Simulation summary

Compound & Case & Functional & Remark & Result \\
\hline
diamond-cubic Ge & H at an interstitial site (H$_{\mathrm{i}}$), at the measured lattice, charge 0, spin 1/2, about D3d symmetry, nucleus: Ge with 1 H at 1.68 Å and 3 Ge at 2.41 to 2.42 Å, with the most spin, mean of 2 alike & r2SCAN on HSE06 geometries & this charge is never the stable one; probably depends on the cell's size & net spin on the atom (in its Voronoi cell) 0.123 electrons \\
amorphous multicomponent oxide with In, Ga and Zn cations in a mole ratio of 2:1:1 & In atom (bonded to 5 O; 3.48 Å from the defect) at an O vacancy (charge +2; the missing O was bonded to 2 In, 1 Ga and 1 Zn; nearest metals In at 2.1 Å, Ga at 2.4 Å, In at 2.7 Å, Zn at 2.7 Å and In at 3.5 Å) & LAK on r2SCAN geometries & such values missed their lab check, which had only other elements; a learned potential made the glass & quadrupole coupling C_Q of ¹¹⁵In -313 MHz \\
first TS in the Ti-O bond-breaking reaction of HF$_{2}$⁻(aq) with the TiO$_{2}$ model cluster Ti(OH)$_{3}$-OTi(OH)$_{3}$ & 4 further explicit waters, etchant at 1 mol/L, a path on which the metal first binds the new group; at this point: Ti-F forms & ωB97M-V/SMD//B3LYP-D4 & - & Ti-O Wiberg bond order (bond to the leaving group) 0.94; intrinsic atomic orbital charge on the central Ti 1.50 e; intrinsic atomic orbital charge on the leaving O -0.74 e; Ti-F Wiberg bond order (forming bond) 0.08 \\
gaseous SbCl4 & name: antimony tetrachloride & binary-encounter-Bethe (BEB) theory on G0W0 levels//ωB97X-D3(BJ) & not checked against measurements & electron energy at the peak of the ionization cross section 66 eV \\
Ga-Zn-O in the amorphous phase (Ga:Zn at. ratio 2:1) & O atom (bonded to 2 Ga and 1 Zn at 1.84 to 2.07 Å) (the higher in coupling of 2 such), no defects, quench #5 & r2SCAN with semicore states & such values missed their lab check; a learned potential made the glass & quadrupole coupling C_Q of ¹⁷O 5.47 MHz \\
A-La$_{2}$O$_{3}$ & Ge-on-La substitution (GeLa), spin magnetic moments of 0 and 1 μB in charge states +1 and 0, respectively & HISS & one charge is never the lowest (negative U); the carrier changes its orbital on the way; the host also self-traps holes; such barriers missed their lab check, and real ones can be far lower & classical capture barrier from the configuration-coordinate curves (hole capture at charge 0) 1.05 eV \\
c-In$_{2}$O$_{3}$ & defect pair of a Ga-on-In substitution and a C-on-O substitution (GaIn–CO), charge +4, C1 symmetry, local vibrational mode: the 3rd highest of 3 found about its light atoms, mainly a stretch of Ga-C & PBEsol at r2SCAN's lattice & its lab check passed, but had no case like this; the defect has a further local mode, which wasn't calculated & harmonic wavenumber 783 cm-1 \\
a single Ti adatom on bare NiSi(010), in the setting Pnma, whose b is the shortest axis & - & r2SCAN+rVV10 & this method missed its lab check on barriers; the adatom is metastable, as it's lower once it enters or rearranges the surface; it may sink or react before it hops; a lower route may have been missed; probably depends on the cell's size; the thin slab distorts; the surface is metastable, as it has a lower form & hopping diffusion barrier in the easiest direction 1.405 eV \\
beta-Ga$_{2}$O$_{3}$ & Mo-on-Ga substitution (MoGa), charge +1, spin 1, on the Ga site with 6 O at a mean 2.00 Å, about C1 symmetry, nucleus: Ga with 4 O at 1.82 to 1.87 Å, 3.4 Å from the atom with the most spin & DD-PBE0 on HSE06 geometries & the isotropic part lacks core polarization & isotropic ⁶⁹Ga hyperfine coupling a 24.6 MHz; axial ⁶⁹Ga hyperfine coupling b (A∥ = a + 2b) 1.59 MHz \\
wurtzite GaN & defect pair of a Mn-on-Ga substitution and a Be-on-Ga substitution (MnGa–BeGa), charge +1, Cs symmetry, local vibrational mode: the highest of 3 found about its light atoms, in a phonon gap & DFT-r2SCAN & its lab check passed, but had no case like this & isotope shift of the harmonic wavenumber (¹⁵N in place of ¹⁴N at an N 1.74 Å from the defect's Be) -4.7 cm-1 \\
amorphous In-Zn oxide (In:Zn = 1:5) & O atom (neighbours Zn at 1.94 Å (which has 4 O), Zn at 1.95 Å (4 O), Zn at 2.09 Å (5 O), In at 2.15 Å (5 O)), defect-free, quenched sample 4 & HSE06 ΔSCF on r2SCAN geometries & not checked against measurements; a learned potential made the glass & core-level O 1s binding-energy shift (relative to its element's mean in the defect-free film) -0.13 eV \\
amorphous multicomponent oxide with In, Ga and Zn cations in a mole ratio of 5:1:3 & In atom (bonded to 6 O; 3.86 Å from the defect) at an O vacancy with one H 2.5 Å away (charge -1; as H on metal; the missing O was bonded to 2 In, 1 Ga and 1 Zn; the metals nearest to the vacant site are In at 1.8 Å, In at 1.9 Å, In at 2.7 Å, In at 3.3 Å and Ga at 3.6 Å) & LAK on r2SCAN geometries & such values missed their lab check, which had only other elements; a learned potential made the glass; it may ionize in a larger cell; metals trap two of the electrons, and in HSE06 such forms are almost never as stable as charge +1 & quadrupole coupling C_Q of ¹¹⁵In 219 MHz \\